First-principles data

formula  symmetry  theory  absorption threshold for vertical transitions at α = 1 μm⁻¹ [eV]  calculated absorption threshold measured from the band-gap energy [eV]  absorption threshold for vertical transitions at α = 10 μm⁻¹ [eV]  absorption coefficient at 589 nm from direct transitions [per μm]  η_max of an ideal 0.5 μm thick solar cell (direct transitions only) [%]
Na2MgCl4 (sodium magnesium chloride)  Pbam  r²SCAN shifted to the HSE06 gap  6.48  0.08  7.28  0.00  0.0
FrEuBr3 (francium europium bromide)  Cmcm  r²SCAN+rVV10 shifted to the HSE06 gap  3.20  0.05  7.55  0.00  2.8